Crystal, System, Method, Remark, Molecular ΔE_ads (negative for binding) [eV]
clean Mo(110), "triethylaluminium adsorbed on a full inhibitor layer of (dimethylamino)trimethylsilane (bound by SiMe3(NMe2) → SiC5H14N* + ½ H2; 2.0 per nm²), less one molecule per cell,, 1.54 nm² periodic slab model", optB88-vdW//r2SCAN+rVV10, not checked against measurements, -2.31
amorphous SiO2 surface with an OH density of 4.1 nm⁻², "tetraisopropoxohafnium adsorbed on a full inhibitor layer of bis(dimethylamino)dimethylsilane (bound by SiMe2(NMe2)2 + H* → SiC4H12N* + C2H7N; 2.1 per nm²), less one molecule per cell,, 1.45 nm² periodic slab model", r2SCAN+rVV10, not checked against measurements; crowded by its periodic images; one patch of a glass that a learned potential made; the reference layer relaxed to a lower form; the slab has a lower form, -1.13
amorphous Si3N4 with 4.3 NH2 and 4.3 NH per nm², "bis(ethylcyclopentadienyl)ruthenium adsorbed on a full inhibitor layer of acetylacetone (enol) (bound by Hacac + NH2* → C5H7O2* + NH3; 3.4 per nm²), 1.16 nm² cell", optB88-vdW//r2SCAN+rVV10, not checked against measurements; one patch of a glass that a learned potential made; the slab has a lower form, -0.95
"TiN (100), bare", "hexanethiol adsorbed, 1.16 nm² periodic slab model", optB88-vdW//r2SCAN+rVV10, not checked against measurements; crowded by its periodic images, -1.32
"amorphous MoO3 with an OH density of 4.1 nm⁻², as a model of native Mo oxide", "MoCl5 adsorbed on a full inhibitor layer of 3-hexyne (bound by hexyne + H* → C6H11*; 2.7 per nm²), 1.46 nm² periodic slab model", r2SCAN+rVV10, not checked against measurements; one patch of a glass that a learned potential made, -0.87
"Si(100)-(2×1), with one H on each dimer atom", "SiH3(NSi2H6) adsorbed, 1.18 nm² cell", rev-vdW-DF2//r2SCAN+rVV10, not checked against measurements, -0.44
AlN(0001) surface terminated by NH2 on three quarters of the top Al and by NH3 on the remaining quarter, "butylphosphonic acid adsorbed, 1.00 nm² periodic slab model", rev-vdW-DF2//r2SCAN+rVV10, not checked against measurements; the polar slab has an unscreened field, -0.94
clean W(110), "bis(diethylamino)silane adsorbed, 1.13 nm² periodic slab model", r2SCAN+rVV10, crowded by its periodic images, -4.07
amorphous HfO2 surface with an OH density of 6.7 nm⁻², "(cyclopentadienyl)tris(dimethylamido)hafnium adsorbed on a full inhibitor layer of bis(dimethylamino)dimethylsilane (bound by SiMe2(NMe2)2 + H* → SiC4H12N* + C2H7N; 1.7 per nm²), less one molecule per cell,, 1.19 nm² periodic slab model", r2SCAN+rVV10, not checked against measurements; one patch of a glass that a learned potential made, -1.43
hydroxylated monoclinic ZrO2(-111) with 4.5 bridging OH nm⁻², "MoCl5 adsorbed on a full inhibitor layer of (dimethylamino)trimethylsilane (bound by SiMe3(NMe2) + H* → SiC3H9* + C2H7N; 3.0 per nm²), less one molecule per cell,, 1.33 nm² periodic slab model", rev-vdW-DF2//r2SCAN+rVV10, not checked against measurements; includes a rearrangement of the surface, -1.67
clean Ru(0001), "CF3COOH adsorbed, 1.01 nm² periodic slab model", optB88-vdW//r2SCAN+rVV10, not checked against measurements, -1.12
amorphous WO3 with 4.1 OH/nm² (model of the native oxide on W), "HfCl4 adsorbed on a full inhibitor layer of (dimethylamino)trimethylsilane (bound by SiMe3(NMe2) + H* → SiC3H9* + C2H7N; 2.7 per nm²), less one molecule per cell,, 1.46 nm² periodic slab model", ωB97M-V//r2SCAN+rVV10, not checked against measurements; one patch of a glass that a learned potential made, -1.27
clean Cu(111), "(cyclopentadienyl)tris(dimethylamido)hafnium adsorbed on a full inhibitor layer of butylamine (bound by BuNH2 → C4H10N* + ½ H2; 6.1 per nm²), less one molecule per cell,, 1.48 nm² periodic slab model", rev-vdW-DF2//r2SCAN+rVV10, not checked against measurements, -0.49
amorphous Al2O3 surface with an OH density of 7.2 nm⁻², "bis(cyclopentadienyl)dihydridomolybdenum adsorbed on a full inhibitor layer of bis(dimethylamino)dimethylsilane (bound by SiMe2(NMe2)2 + H* → SiC4H12N* + C2H7N; 1.8 per nm²), less one molecule per cell,, 1.11 nm² periodic slab model", optB88-vdW//r2SCAN+rVV10, not checked against measurements; one patch of a glass that a learned potential made; the slab has a lower form, -1.29
amorphous Ta2O5 surface with an OH density of 4.7 nm⁻², "tetrakis(dimethylamido)hafnium adsorbed on a full inhibitor layer of butylphosphonic acid (bound by BuPO3H2 + OH* → PC4H10O3* + H2O; 4.7 per nm²), 1.27 nm² periodic slab model", HSE06-D3(BJ)//r2SCAN+rVV10, not checked against measurements; one patch of a glass that a learned potential made; the slab has a lower form, -0.72
(0001) face of 4H-SiC with a single OH on every outermost silicon, "butanethiol adsorbed, 0.98 nm² periodic slab model", r2SCAN+rVV10, not checked against measurements; on the hexagonally stacked one of this polytype's two terraces, -0.53
clean Co(0001), "bis(ethylcyclopentadienyl)ruthenium adsorbed on a full inhibitor layer of ethanol (bound by EtOH → C2H5O* + ½ H2; 5.4 per nm²), less one molecule per cell,, 1.47 nm² periodic slab model", r2SCAN+rVV10, not checked against measurements; the reference layer relaxed to a lower form, -0.60
"model ruthenium native oxide, disordered RuO2 on Ru(0001), OH density 3.8 per nm²", "HfCl4 adsorbed on a full inhibitor layer of aniline (bound by aniline + OH* → C6H6N* + H2O; 3.8 per nm²), 1.57 nm² periodic slab model", rev-vdW-DF2//r2SCAN+rVV10, not checked against measurements; its electronic state is in doubt; one patch of a glass that a learned potential made, -0.36
amorphous TiO2 with 4.1 OH per nm², "H2 adsorbed on a full inhibitor layer of (dimethylamino)trimethylsilane (bound by SiMe3(NMe2) + H* → SiC3H9* + C2H7N; 3.4 per nm²), 1.46 nm² cell", HSE06-D3(BJ)//r2SCAN+rVV10, r2SCAN+rVV10 missed its lab check on layers' densities and losses; one patch of a glass that a learned potential made, -0.11